{"compound": "HfInTe2", "space_group": "R-3m, No. 166", "method": "SevenNet-l3i5 (machine-learned potential)", "G_VRH [GPa]": 8.83, "Young's modulus (Voigt–Reuss–Hill average) [GPa]": 22.84, "elastic constant C11 [GPa]": 36.51, "elastic constant C12 [GPa]": 5.55, "elastic constant C13 [GPa]": 3.92, "elastic constant C33 [GPa]": 72.79}
{"compound": "Ti3V3Al2C4", "space_group": "P-3m1", "method": "PET-MAD-S 1.6 (machine-learned potential)", "G_VRH [GPa]": 135.4, "Young's modulus (Voigt–Reuss–Hill average) [GPa]": 316.5, "elastic constant C11 [GPa]": 334.2, "elastic constant C12 [GPa]": 62.65, "elastic constant C13 [GPa]": 80.50, "elastic constant C33 [GPa]": 317.6}
{"compound": "MgGa2Se4", "space_group": "R-3m, No. 166", "method": "rev-vdW-DF2", "G_VRH [GPa]": 18.39, "Young's modulus (Voigt–Reuss–Hill average) [GPa]": 46.64, "elastic constant C11 [GPa]": 81.77, "elastic constant C12 [GPa]": 33.61, "elastic constant C13 [GPa]": 12.48}
{"compound": "HgZnSeTe", "space_group": "R3m, No. 160", "method": "Stillinger-Weber (force field)", "G_VRH [GPa]": 19.12, "Young's modulus (Voigt–Reuss–Hill average) [GPa]": 51.46, "elastic constant C11 [GPa]": 77.22, "elastic constant C12 [GPa]": 41.54, "elastic constant C13 [GPa]": 42.49, "elastic constant C33 [GPa]": 94.38}